Calculations on MgCu4Sn (F-43m) (+2% biaxial strain in the (001) plane) with r2SCAN meta-GGA yield a crystallographic density Dx of 7.547 g cm⁻³, a nearest-neighbor distance averaged over all atoms of 2.604 Å, a minimum distance from Mg to its nearest neighbors of 2.877 Å, a d_max from Mg to its first coordination shell of 3.051 Å and a strain perpendicular to the (001) plane of -1.585 %.

With r2SCAN meta-GGA, we obtain for PbTe₃ (P4/mmm) a crystallographic density Dx of 7.261 g cm⁻³, a nearest-neighbor distance averaged over all atoms of 3.208 Å, a lattice parameter a of 4.537 Å, a unit cell dimension c of 6.555 Å and a Pb-site bond length averaged over the 6 nearest neighbours of 3.231 Å.